Within DFT (PBE), ZrTiN₂ (space group No. 166) is found to have a volume of 10.9 Å³/atom.